Computed values

With r2SCAN meta-GGA, we obtain for the B1 Cu2 In1 Se4(102) surface (I-4) (outermost layer half a layer of Se, subsurface Cu2InBSe2, from the bulk band edges) an ionization potential of 5.07 eV. With DD-RSH-CAM, we obtain for C_O in orthorhombic-I ZrO2 (site 8c at 0.0 0.02 0.74) a (3+/4+) defect level above the top of the valence band of 3.40 eV and a (3+/4+) defect level below the bottom of the conduction band of 2.89 eV. Calculations on the Ge1 Pb1 S4 Tl2(100) surface (P21/c) (outermost layer Tl, subsurface S) with r2SCAN+rVV10 yield an outward displacement of the outermost Tl atoms relative to the slab centre of -0.08 Å. With r2SCAN meta-GGA, we obtain for the Be22 W1(110) surface (Fd-3m) (outermost layer half a layer of Be, subsurface 2 Be and 5 Be) a scalar surface stress ½ Tr f (positive if tensile) of 1.8 N/m. With r2SCAN+rVV10, we obtain for the Ir2 S5 Sn1(001) surface (P2/m) (outermost layer S, subsurface Sn) a surface formation energy of 0.16 J m⁻². Calculations on Zr_Nd in Ba1 Ga1 Nd1 O4 (P212121) with DD-RSH-CAM (remark: 4f levels left out) yield a (-/+) defect level above the top of the valence band of 5.06 eV and a (-/+) defect level below the bottom of the conduction band of 1.68 eV. With r2SCAN meta-GGA, we obtain for the Ni1 P1 Zr4(101) surface (P4/mcc) (outermost layer 2 Zr, subsurface NiP) a surface formation energy of 1.80 J m⁻². Calculations on P on Si's site in Cu2MgSiSe3S (Cm) with HSE06 hybrid DFT yield a (0/+) defect level above the top of the valence band of 1.35 eV, a (0/+) defect level below the bottom of the conduction band of 0.87 eV, a (-/0) defect level above the top of the valence band of 1.52 eV and a (-/0) defect level below the bottom of the conduction band of 0.70 eV.